Simulation summary

wz-AlN:Mg,Ta with 16.7% Mg and 8.33% Ta as percentages of all cation sites ((0001) film, ε_xx = ε_yy = +1%, single SQS cell (Al36Mg8Ta4N48)) was studied in r²SCAN (remark: not checked against measurements), where its a-axis length equals 3.216 Å and its c equals 4.993 Å.

Within HSE06 on r2SCAN geometries, an O atom (bonded to 1 In and 3 Zn; 3.88 Å from the defect) at an O vacancy holding two H (charge +2; as one H on metal and a hydroxyl; the missing O was bonded to 1 Ga and 2 Zn; nearest metals Ga at 2.1 Å, Zn at 2.2 Å, Zn at 2.5 Å, Zn at 3.3 Å and Ga at 3.9 Å) in amorphous InGaZnO4 of low density (5.53 g/cm³) (remark: such values missed their lab check; a learned potential made the glass) is found to have a ¹⁷O NMR quadrupolar coupling parameter C_Q of 1.91 MHz.

Within HSE06 ΔSCF, an O atom (bonded to 1 H at 0.97 Å, 1 Al at 1.94 Å, 1 Cu at 2.09 Å and 1 Ga at 2.10 Å; bonded to the added H and Cu; 0.7 Å into the amorphous InGaZnO4 from the interface) at Cu on Ga's site with added H (charge 0; spin moment 1 μB; 1.6 Å into the amorphous InGaZnO4 from the interface) in a stack of amorphous Al2O3 film on amorphous InGaZnO4 (remark: atoms' shifts narrowly missed their lab check; one small model of the interface; the mean of any spin-split line) is found to have a ΔE_B(O 1s) relative to the same atom in the defect-free system of 1.69 eV.

the gas-phase reaction MoOF4 + B(OH)(OSiH3)2 → Mo(OB(OSiH3)2)(OH)F4 (second reactant: a molecular model of boron's hydroxyl; surface modeled: silica) was studied in PW6B95-D3(BJ)//ωB97X-D3(BJ) (ωB97X-V for some structures) (remark: not checked against measurements), where its H(TS) − H(separated reactants) at 298 K on the singlet (S = 0) surface equals 105.8 kJ mol⁻¹.